compound & space group & case & theory & remark & result & measured \\
\hline
TiSiO4 & Cmmm & - & AM05 & - & hole eff. mass (directional harmonic avg.) 1.829 mₑ & - \\
2H-copper scandium oxide & P6_3/mmc & - & PBEsol & doubtful & hole eff. mass (directional harmonic avg.) 1.842 mₑ & - \\
HfZrSn2O8 & P-1 & 1 + 1 superlattice & PBEsol & - & hole eff. mass (directional harmonic avg.) 1.813 mₑ & - \\
Sc4AlInN6 & Pmmm & 1 + 1 superlattice & WC & doubtful & hole eff. mass (directional harmonic avg.) 0.438 mₑ & - \\
BaSrO4 & P4/mmm & 1 + 1 superlattice & rSCAN & - & hole eff. mass (directional harmonic avg.) 2.647 mₑ & - \\
Sr2TiSnO6 & P4/mmm & - & PBEsol & doubtful & hole eff. mass (directional harmonic avg.) 1.084 mₑ & - \\
Sc2GaN3 & Immm & - & PBE & - & hole eff. mass (directional harmonic avg.) 0.430 mₑ & - \\
ordered Sn0.5Ge0.5Se0.25S0.25Te0.5 & Pm & 1 + 1 superlattice & LDA & - & hole eff. mass (directional harmonic avg.) 0.424 mₑ & - \\
GaBIn2P4 & P-4m2 & 1 + 1 superlattice & PBEsol & - & hole eff. mass (directional harmonic avg.) 0.153 mₑ & - \\
cesium magnesium tribromide & P6_3/mmc & - & PBEsol & - & hole eff. mass (directional harmonic avg.) 1.259 mₑ & - \\
Pb3CdS4 & R-3m & - & PBE & - & hole eff. mass (directional harmonic avg.) 0.288 mₑ & - \\
CsLuScCAs & P4mm & 1 + 1 superlattice & PBEsol & - & hole eff. mass (directional harmonic avg.) 0.732 mₑ & - \\
MgGeAsP & P-4 & 2 + 2 superlattice & PBEsol & - & hole eff. mass (directional harmonic avg.) 0.206 mₑ & - \\
ordered PbSnSTe0.5Se0.5 & Pm & 1 + 1 superlattice & PBE & doubtful: the gap is so narrow that the bands may be inverted & hole eff. mass (directional harmonic avg.) 0.127 mₑ & - \\
CsKPtC2 & P2/m & 1 + 1 superlattice & PBEsol & - & hole eff. mass (directional harmonic avg.) 0.378 mₑ & - \\
ordered Sn0.5Ge0.5Se0.5Te0.25S0.25 & Pm & 1 + 1 superlattice & LDA & - & hole eff. mass (directional harmonic avg.) 0.511 mₑ & - \\
Mg3AsP & P-42m & 2 + 2 superlattice & PBE & - & hole eff. mass (directional harmonic avg.) 0.582 mₑ & - \\
chalcopyrite silver indium diselenide & I-42d & - & r²SCAN & - & hole eff. mass (directional harmonic avg.) 0.152 mₑ & - \\
wurtzite aluminum antimonide & P6_3mc & - & PBE+D3(BJ) & - & hole eff. mass (directional harmonic avg.) 0.218 mₑ & AlSb (F-43m): hole mass = 0.39 m_e \\
Cs2SnCdI6 & P4/m & - & PBE & - & hole eff. mass (directional harmonic avg.) 0.312 mₑ & - \\
LaTeF & P6_3mc & - & r²SCAN & - & hole eff. mass (directional harmonic avg.) 0.921 mₑ & - \\
CaMg2Sb2 & P-3m1 & - & WC & - & hole eff. mass (directional harmonic avg.) 0.206 mₑ & - \\
HfSnGeSiO8 & Cmm2 & 1 + 1 superlattice & PBEsol & - & hole eff. mass (directional harmonic avg.) 1.524 mₑ & - \\
NaBiTeSe & P3m1 & 1 + 1 superlattice & PBE & - & hole eff. mass (directional harmonic avg.) 0.308 mₑ; highest Gamma-point phonon wavenumber of the calculated cell 194.8 cm-1 & - \\
LiCuClBr & Pm & 1 + 1 superlattice & PBE+D3 & doubtful & hole eff. mass (directional harmonic avg.) 1.133 mₑ & - \\
TaNbO4F2 & P4/mmm & 1 + 1 superlattice & PBEsol & doubtful & hole eff. mass (directional harmonic avg.) 1.752 mₑ & - \\
ordered Y2Al0.5In0.5N3 & Pmmn & 2 + 2 superlattice & LDA & - & hole eff. mass (directional harmonic avg.) 0.432 mₑ & - \\
ScInB2O6 & R-3 & 1 + 1 superlattice & LDA & - & hole eff. mass (directional harmonic avg.) 1.502 mₑ & - \\
ordered Mg0.5Cd0.5O & P-4m2 & - & PBE & - & hole eff. mass (directional harmonic avg.) 0.653 mₑ & - \\
ordered ZnTe0.25Se0.25S0.5 & Pm & 2 + 2 superlattice & r²SCAN & - & hole eff. mass (directional harmonic avg.) 0.385 mₑ & - \\
Li6O2BrCl & P4/mmm & 1 + 1 superlattice & r²SCAN & doubtful & hole eff. mass (directional harmonic avg.) 1.163 mₑ & - \\
ordered AlSb0.5As0.5 & Pca2_1 & 2 + 2 superlattice & PBE+D3(BJ) & - & hole eff. mass (directional harmonic avg.) 0.250 mₑ & - \\